Formula & Symmetry & Case & Method & Remark & Result \\
\hline
Mg$_{4}$Pd$_{2}$Y$_{3}$ & C2/m & - & PET-OMAD-S (machine-learned potential) & - & lowest optical phonon at the zone centre (negative if imaginary) 64.44 cm⁻¹ \\
BaLi$_{2}$Nb$_{2}$O$_{7}$ & I4/mmm & - & SevenNet-0 (machine-learned potential) & - & lowest optical phonon at the zone centre (negative if imaginary) -89.07 cm⁻¹ \\
CRuTi$_{2}$ & P6$_{3}$/mmc & - & DFT (r2SCAN) & - & lowest optical phonon at the zone centre (negative if imaginary) 50.71 cm⁻¹ \\
Co$_{9}$HfZr$_{2}$ & R-3m & - & MACE-MPA-0 (machine-learned potential) & - & lowest optical phonon at the zone centre (negative if imaginary) 70.22 cm⁻¹ \\
Ba$_{2}$Fe$_{2}$O$_{5}$ (dibarium ferrite) & P4/mmm & - & DFT (PBEsol) & not the ground state; doubtful & lowest optical phonon at the zone centre (negative if imaginary) 99.68 cm⁻¹ \\
C6H7NO3 & P21/m & at 1.5 GPa & rVV10 & - & lowest optical phonon at the zone centre (negative if imaginary) 59.68 cm⁻¹ \\
KOTl & C2/m & - & DFT (PBEsol) & - & lowest optical phonon at the zone centre (negative if imaginary) 51.03 cm⁻¹; mean electronic relative permittivity 5.186; long-wavelength refractive index (mean over directions) 2.277 \\
BaCu$_{2}$Ga$_{2}$ & P4/nmm & - & MACE-MPA-0 (machine-learned potential) & - & lowest optical phonon at the zone centre (negative if imaginary) 15.15 cm⁻¹ \\